| formula | symmetry | functional | remark | result |
|---|---|---|---|---|
| perovskite SrHfS3 | Pnma, No. 62 | DFT-r2SCAN | - | volume 23 Å³ per atom |
| I4_1/amd BaCu2O2(001) deposited on C2/c Ba2ZnO3(001), lattice match 2 | - | r2SCAN+rVV10 | - | work of separation 1.53 J/m²; shortest distance across 1.92 Å; interface dipole 0.396 eV |
| P6/mmm NdGa2(0001) deposited on Ama2 Sr2GeSe4(100) | - | r2SCAN+rVV10 | - | shortest distance across 2.84 Å; interface dipole 0.903 eV |
| Pm-3m Ti3AlC(100) deposited on Fm-3m Ac(100) | - | r2SCAN+rVV10 | - | work of separation 2.12 J/m²; shortest distance across 2.62 Å; contact potential 1.78 eV |
| I4/mmm BaO2(110)/P4_2/mnm TiO2(110) interface | - | r2SCAN+rVV10 with HSE06 band edges | - | valence offset (film less substrate) 1.74 eV; conduction offset (film less substrate) 2.23 eV |
| P4/mcc NbTe4(100) deposited on P6/mmm YCu5(10-10) | - | r2SCAN+rVV10 | - | work of separation 1.80 J/m²; shortest distance across 2.43 Å; contact potential 1.23 eV |
| P6_3/mmc V2AlC(0001) deposited on Fm-3m PbS(100), lattice match 3 | - | r2SCAN+rVV10 | - | shortest distance across 2.27 Å; interface dipole 0.610 eV |
| I4/mmm MoSi2(001) deposited on R-3m NaHF2(01-12) | - | r2SCAN+rVV10 | - | shortest distance across 1.77 Å; interface dipole 1.54 eV |
| P4_2/mnm RuO2(110) deposited on I4/mmm ZrAl3(001) | - | r2SCAN+rVV10 | - | work of separation 3.66 J/m²; shortest distance across 1.77 Å; contact potential 1.24 eV |
| P4/nmm TaMoN(001) deposited on F-43m TbNiSb(110) | - | r2SCAN+rVV10 with HSE06 band edges | this method failed a lab check: a barrier's change between two metals on one substrate; 4f levels left out | electron barrier 0.396 eV; hole barrier 0.0512 eV |
| GaS on SiH | - | r2SCAN+rVV10 | - | binding energy 8.25 meV/Å²; spacing 2.75 Å; interface dipole -0.00504 eV |
| Im-3m Na(100) deposited on I4/mmm Sr3Ti2O7(001) | - | r2SCAN+rVV10 | this method failed a lab check: work of separation | work of separation 0.507 J/m² |
| P6/mmm TaB2(0001) deposited on P6_3/mmc Re(0001) | - | r2SCAN+rVV10 | - | work of separation 5.80 J/m²; shortest distance across 2.61 Å; contact potential -0.192 eV |
| P-62m SrP(10-10)/C2/c BiVO4(110) interface, lattice match 2 | - | r2SCAN+rVV10 with HSE06 band edges | - | valence offset (film less substrate) 2.22 eV; conduction offset (film less substrate) 0.215 eV |
| Fm-3m Cs2SnCl6(111) on Pnma SrV2O6(100) | - | r2SCAN+rVV10 with HSE06 band edges | - | valence offset (film less substrate) 2.42 eV; conduction offset (film less substrate) 2.13 eV |
| monolayer WS2 on Ta2Se | - | r2SCAN+rVV10 with HSE06 band edges | this method failed a lab check: a barrier's change between two contacts, against spectra | electron barrier 0.238 eV; hole barrier 1.83 eV |